First-principles data

1. aqueous-phase attack of the OH⁻ ion that cleaves the Si–N bond of Si(NH$_{2}$)F$_{2}$-N(SiH$_{3}$)$_{2}$ (a cluster representing silicon nitride), 3 additional explicit H₂O, etchant at 1 mol L⁻¹, associative reaction path: LC-ωPBE-D3(BJ)/SMD//B3LYP-D4 (remark: this method missed its lab check; in ωB97M-V/SMD it lies below a neighboring minimum, so is no barrier from that side) Gibbs energy of the fourth transition state relative to the separated reactants (H transfer, 25 °C) -5.8 kJ/mol
2. the aqueous cleavage of the Si-N bond of SiF3-N(SiH3)2 (a cluster model of silicon nitride) by water (helped by NH4⁺), 3 further explicit waters, etchant at 1 mol/L, associative path: PBE0-D3(BJ)/SMD//B3LYP-D4 (remark: this method missed its lab check) Gibbs energy of the fourth transition state relative to the separated reactants (Si-N breaks, 25 °C) 24.0 kJ/mol, Gibbs energy of the product complex relative to the separated reactants (25 °C) -14.9 kJ/mol
3. Si-N bond scission by aqueous H$_{2}$SO$_{4}$ in Si(NH$_{2}$)$_{3}$-N(SiH$_{3}$)$_{2}$ (a model cluster for Si3N4), 3 additional explicit water molecules, 1 M preassociated etchant, associative pathway: LC-ωPBE-D3(BJ)/SMD//B3LYP-D4 (remark: this method missed its lab check) Gibbs energy of the fourth transition state relative to the separated reactants (Si-O forms, 25 °C) -64.6 kJ/mol, Gibbs energy of the fourth intermediate relative to the separated reactants (adduct, 25 °C) -137.8 kJ/mol, Gibbs energy of the fifth transition state relative to the separated reactants (2 H transfers, 25 °C) -61.1 kJ/mol, Gibbs energy of the fifth intermediate relative to the separated reactants (adduct, 25 °C) -71.2 kJ/mol, Gibbs energy of the sixth transition state relative to the separated reactants (Si-N breaks, 25 °C) -59.0 kJ/mol, Gibbs energy of the product complex relative to the separated reactants (25 °C) -119.8 kJ/mol
4. the aqueous cleavage of the Si-N bond of SiF3-N(SiH3)2 (a cluster model of silicon nitride) by HF with acetic acid, 3 further explicit waters, etchant at 1 mol/L, its parts already together, associative path: LC-ωPBE-D3(BJ)/SMD//B3LYP-D4 (remark: this method missed its lab check; in ωB97M-V/SMD it lies below a neighboring minimum, so is no barrier from that side) Gibbs energy of the fourth transition state relative to the separated reactants (H transfer, 25 °C) -28.5 kJ/mol
5. wet-etch step in which aqueous OH⁻ and N(CH$_{3}$)$_{4}$⁺ together break the Si-O bond of the SiO$_{2}$ model SiF$_{3}$-OSiH$_{3}$, 3 additional explicit water molecules, 1 M preassociated etchant, associative pathway: ωB97M-V/SMD//B3LYP-D4 (remark: this method missed its lab check) Gibbs energy of the fourth transition state relative to the separated reactants (Si-O breaks, 25 °C) -27.1 kJ/mol, Gibbs energy of the product complex relative to the separated reactants (25 °C) -77.8 kJ/mol
6. Si–Si bond cleavage by water in the presence of aqueous ethylenediamine in the Si model cluster SiH$_{2}$(SiH$_{3}$)-SiH$_{3}$, 3 additional explicit H₂O, etchant at 1 mol L⁻¹, associative reaction path: ωB97M-V/C-PCM//B3LYP-D4 (remark: this method missed its lab check) Gibbs energy of the fourth transition state relative to the separated reactants (H transfer, 25 °C) 70.4 kJ/mol, Gibbs energy of the product complex relative to the separated reactants (25 °C) -40.4 kJ/mol
7. H$_{3}$O⁺-assisted cleavage of the Si-N bond in SiH$_{2}$(NH$_{2}$)-NHSiH$_{3}$ (a model cluster for hydrogen-rich silicon nitride or polysilazane) by aqueous HF, 3 additional explicit water molecules, 1 M preassociated etchant, associative pathway: PBE0-D3(BJ)/SMD//B3LYP-D4 (remark: this method missed its lab check; in ωB97M-V/SMD it lies below a neighboring minimum, so is no barrier from that side) Gibbs energy of the fourth transition state relative to the separated reactants (H transfer, 25 °C) -69.0 kJ/mol
8. aqueous cleavage of the Si-O bond of Si(OPO(OH)2)(OSiH3)2-OSiH3 (a cluster model of SiO2) by water, +3 explicit H2O, pure H2O, associative: LC-ωPBE-D3(BJ)/SMD//B3LYP-D4 (remark: this method missed its lab check) Gibbs energy of the fourth transition state relative to the separated reactants (Si-O breaks, 25 °C) 43.0 kJ/mol, Gibbs energy of the product complex relative to the separated reactants (25 °C) -5.2 kJ/mol
9. the aqueous cleavage of the Ge-Sn bond of GeF3-SnH3 (a cluster model of GeSn) by HF, 3 further explicit waters, etchant at 1 mol/L, associative path: ωB97M-V/C-PCM//B3LYP-D4 (remark: this method missed its lab check; in ωB97M-V/SMD it lies below a neighboring minimum, so is no barrier from that side) Gibbs energy of the fourth transition state relative to the separated reactants (H transfer, 25 °C) 175.7 kJ/mol, Gibbs energy of the fifth transition state relative to the separated reactants (H transfer, 25 °C) 163.7 kJ/mol
10. aqueous cleavage of the Si-Si bond of SiH(NH2)2-SiH3 (a cluster model of silicon-rich nitride) by HF2⁻, 3 additional explicit H₂O, etchant at 1 mol L⁻¹, associative reaction path: ωB97M-V/SMD//B3LYP-D4 (remark: this method missed its lab check) Gibbs energy of the fourth transition state relative to the separated reactants (H transfer, 25 °C) -5.2 kJ/mol, Gibbs energy of the product complex relative to the separated reactants (25 °C) -136.0 kJ/mol
11. H$_{2}$PO$_{4}$⁻-assisted hydrolysis of the Si–N bond in Si(NH$_{2}$)$_{3}$-NH$_{2}$ (a silicon nitride cluster model) in aqueous solution, 3 additional explicit H₂O, etchant at 1 mol L⁻¹, associative reaction path: r²SCAN-D4/SMD//B3LYP-D4 (remark: this method missed its lab check; in ωB97M-V/SMD it lies below a neighboring minimum, so is no barrier from that side) Gibbs energy of the fourth transition state relative to the separated reactants (H transfer, 25 °C) -7.0 kJ/mol, Gibbs energy of the fifth transition state relative to the separated reactants (2 H transfers, 25 °C) -25.5 kJ/mol
12. aqueous cleavage of the Si-O bond of SiF2-O in the ring SiF2O(SiH2O)3 (a cluster model of SiO2) by HF2⁻, 3 additional explicit H₂O, etchant at 1 mol L⁻¹, associative reaction path: ωB97M-V/C-PCM//B3LYP-D4 (remark: this method missed its lab check) Gibbs energy of the fourth transition state relative to the separated reactants (Si-O breaks, 25 °C) 5.3 kJ/mol, Gibbs energy of the product complex relative to the separated reactants (25 °C) -12.0 kJ/mol
13. bond-cleaving attack of HF, accompanied by AcOH, on the Si–N bond of the Si3N4 cluster model Si(NH$_{2}$)$_{2}$(OH)-NHSiH$_{3}$ in water, 3 additional explicit water molecules, 1 M preassociated etchant, associative pathway: ωB97M-V/SMD//B3LYP-D4 (remark: this method missed its lab check) Gibbs energy of the fourth transition state relative to the separated reactants (2 H transfers, 25 °C) -4.0 kJ/mol, Gibbs energy of the fourth intermediate relative to the separated reactants (adduct, 25 °C) -82.3 kJ/mol, Gibbs energy of the fifth transition state relative to the separated reactants (Si-N breaks, 25 °C) -59.0 kJ/mol, Gibbs energy of the product complex relative to the separated reactants (25 °C) -94.5 kJ/mol
14. Si–Sn bond cleavage in SiH$_{2}$(OH)-SnH$_{3}$ (a cluster model of SiGeSn) by HF$_{2}$⁻ in aqueous solution, 3 extra explicit H2O, [etchant] = 1 M, direct route, no adduct: ωB97M-V/C-PCM//B3LYP-D4 (remark: this method missed its lab check) Gibbs energy of the fourth transition state relative to the separated reactants (2 H transfers, 25 °C) 2.7 kJ/mol, Gibbs energy of the product complex relative to the separated reactants (25 °C) -87.3 kJ/mol
15. the aqueous cleavage of the Si-C bond of SiF3-CH3 (a cluster model of a low-k organosilicate) by acid hydrolysis with H3O⁺, 3 further explicit waters, etchant at 1 mol/L, associative path: ωB97M-V/C-PCM//B3LYP-D4 (remark: this method missed its lab check; probably too high, as the hydronium must stay beside the bond) Gibbs energy of the fourth transition state relative to the separated reactants (Si-O forms, Si-C breaks and 3 H transfers, 25 °C) 198.5 kJ/mol, Gibbs energy of the product complex relative to the separated reactants (25 °C) -22.0 kJ/mol
16. H$_{2}$SO$_{4}$-promoted Si–N hydrolysis of the silicon nitride model cluster Si(NH$_{2}$)$_{3}$-NHSiH$_{3}$ in water, 3 additional explicit water molecules, 1 M preassociated etchant, associative pathway: ωB97M-V/C-PCM//B3LYP-D4 (remark: this method missed its lab check) Gibbs energy of the fourth transition state relative to the separated reactants (Si-O forms, 25 °C) -67.2 kJ/mol, Gibbs energy of the fourth intermediate relative to the separated reactants (adduct, 25 °C) -94.5 kJ/mol, Gibbs energy of the fifth intermediate relative to the separated reactants (adduct, 25 °C) -113.7 kJ/mol, Gibbs energy of the sixth intermediate relative to the separated reactants (adduct, 25 °C) -128.5 kJ/mol, Gibbs energy of the seventh transition state relative to the separated reactants (Si-N breaks, 25 °C) -94.9 kJ/mol, Gibbs energy of the product complex relative to the separated reactants (25 °C) -124.9 kJ/mol